DFT results

clean molybdenum (110) surface, reaction MoOCl4 → MoOCl3* + Cl* at a full inhibitor layer of butanal (bound by butanal → C4H7O* + ½ H2; 5.9 per nm²), 1.54 nm² cell
functional: r2SCAN+rVV10
remark: not checked against measurements; the inhibitors move aside, over an unknown barrier
reaction energy before product desorption, relative to the separated reactants: -1.19 eV

a-In–Ga–Zn–O with cation ratio In:Ga:Zn = 1:2:1, Ga atom (neighbours O at 1.82, 1.85 and 1.86 Å; H at 1.65 Å; nearest metal Ga at 2.98 Å; 1.65 Å from the defect) at an O vacancy holding one H (charge +1; as H on metal; the missing O was bonded to 1 In and 2 Ga; nearest metals Ga at 1.8 Å, In at 1.9 Å, Ga at 2.2 Å, Ga at 3.6 Å and Ga at 3.7 Å)
functional: LAK on r2SCAN geometries
remark: such values missed their lab check; a learned potential made the glass; includes a lasting rearrangement of the glass
⁷¹Ga C_Q: -17.4 MHz
asymmetry parameter η of the electric field gradient tensor: 0.73

Ni2Al3 intermetallic (P-3m1), H interstitial, most stable site, H next to 1 Ni and 1 Al
functional: r²SCAN
q_Bader(H): -0.69 e
volume of the H atom's Bader basin: 6.2 Å³

the second transition state in the aqueous cleavage of the Y-O bond of Y(OH)2(H2O)-OSi(OH)3 (a cluster model of a silicate of Y) by H2O2 (keeping its O-O bond), 3 further explicit waters, etchant at 1 mol/L, a path on which the metal first binds the new group; at this point: 2 H transfers
functional: B3LYP-D4/C-PCM
r(Y–O_leaving): 2.218 Å
absolute value of the imaginary frequency: 778 cm-1

CH3CH(CH3)NC(CH3)(O)NCH(CH3)CH3/Cu(111) adsorption system
functional: rev-vdW-DF2
net QTAIM charge on the adsorbate: -1.10 e
work function shift on adsorption at 1 adsorbate per 1.41 nm²: -0.74 eV
upper end of the adsorbate's harmonic vibrational spectrum: 3051 cm-1

an isolated pair of neutral Fe and Sb atoms, lowest electronic state found, relative to the separate atoms
functional: scalar-relativistic r2SCAN
remark: not checked against measurements
interatomic potential energy U(r) at r = 2.2 Å: -1.675 eV

zinc blende indium(III) arsenide, C dopant on an As site
functional: DD-RSH-CAM
remark: this method missed its lab check
highest stable charge state: 0.00 e
lower end of the stable charge-state range: -1 e

interstitial H atom near the interface of Al0.25Ga0.75N strained in-plane to GaN(0001), 5.3 Å into the GaN from interface 1, the Ga face, (0001), of GaN against Al0.25Ga0.75N, bonded to 1 N at charge +1, bonded to 3 Ga at charge -1
functional: r²SCAN
remark: one site in one model; shallow levels aren't counted
most stable defect charge state with the Fermi energy at the valence-band maximum of GaN: 1 e
stable charge state at the CBM of GaN: -1 e

hydrogen-covered silicon (001)-2×1 surface with its in-plane lattice parameter changed by −3.0%, neutral P atom on Si's site, 2.22 nm² cell
functional: HSE06-D3(BJ)//r2SCAN+rVV10
remark: r2SCAN+rVV10 missed its lab check; its electronic state is in doubt
E_seg(9→1), top layer, negative = favourable: 0.29 eV
E_seg(9→2), negative = favourable: 0.00 eV
ΔE_seg (L9 → L3, trough site between dimer rows), <0 favourable: 0.29 eV
E_seg, 9th → 3rd layer, under a dimer row (negative if favorable): -0.11 eV
energy of the atom in the fourth layer between the dimer rows relative to the ninth layer: 0.18 eV
energy of the atom in the fourth layer under a dimer row relative to the ninth layer: -0.09 eV

hydroxylated α-Al2O3(0001), with 15.3 bridging OH per nm², reaction O-H* + SiH2(NHtBu)2 → O-SiH2(NHtBu)* + tBuNH2 (first ligand exchange), 1.37 nm² cell
functional: rev-vdW-DF2//r2SCAN+rVV10
remark: not checked against measurements
adsorption energy before reaction, E(adsorbed) − E(separated): -0.96 eV
energy of reaction between isolated reactants and isolated products: -0.63 eV
reaction energy from separated reactants to separated products, best site found: -0.98 eV
E(adsorbed products) − E(separated reactants), before desorption: -1.20 eV
desorption energy E_des (gaseous product): 0.57 eV

S substituting for Si at the Σ9 (221)[1-10] symmetric tilt grain boundary in fluorite CoSi2, one solute atom per 1.27 nm²
functional: r²SCAN
remark: not checked against measurements
energy change on moving the solute from a substitutional site in bulk CoSi2 to the most stable segregation site: -0.81 eV

Al(CH3)3Cl* + RuCl3* → Al(CH3)2Cl* + Ru(CH3)Cl3* on Ru(0001)
functional: optB88-vdW//rev-vdW-DF2
remark: the same calculation in rev-vdW-DF2 missed its lab check; a bond is so stretched that an adsorbate may be little more than its pieces; the barrier may be far too high, as the path may not begin at the reactant's lowest pose; the path may not begin at the reactant's pose; only an estimate, as no saddle converged
activation energy E_a (reference: reactants adsorbed separately): 1.27 eV

MoO2Cl2* → MoO2Cl* + Cl* on O-precovered, Si-terminated tetragonal MoSi2(112) (12.1 O/nm²), 1.24 nm² cell
functional: r2SCAN+rVV10//rev-vdW-DF2
remark: this method puts whole depositions too far uphill; the surface itself rearranges; an adsorbed state may be short-lived; it may split as it lands; the layer rearranges into a higher form than its reference, and a lower one may exist; the layer has a lower arrangement that the search missed; may include a further rebuilding of the surface
energy change of the surface reaction, each species adsorbed on its own: -0.08 eV

gaseous Si(vinyl)4, name: tetravinylsilane
functional: ωB97X-D3(BJ)
net Hirshfeld charge on the Si atom: 0.38 e
Hirshfeld charge on each vinyl ligand: -0.09 e

subsurface C interstitial in NiAl(110) (Al/Ni termination), 1.4 C atoms/nm², most stable site up to 2.15 Å deep
functional: rev-vdW-DF2
vertical offset of C above the highest atoms of the clean substrate: -0.76 Å
nearest C–Ni separation: 1.91 Å
nearest C–Al separation: 1.95 Å
Bader net atomic charge Q(C): -1.69 e

tetragonal (P4mm) KNbO3(001) sandwiched between short-circuited Ag(001) electrodes, 16 cation planes thick, ending in NbO2 below and KO above, fcc Ag strained to fit the film, abrupt single-domain model, polarized toward the top interface
functional: TASK on r2SCAN+rVV10 geometries
remark: the same calculation in HSE06 missed its lab check; sensitive to the k-mesh; carriers spilled into the film in r2SCAN+rVV10, so barriers and fields reflect a pinned band edge, not the interface
electron barrier Φ_e at the interface with negative bound polarization charge: -0.61 eV
n-type Schottky barrier with polarisation pointing towards the interface: 0.78 eV
hole injection barrier at the electrode from which the polarization points away: 3.06 eV
Schottky barrier for holes Φ_Bp (P toward the contact): 1.67 eV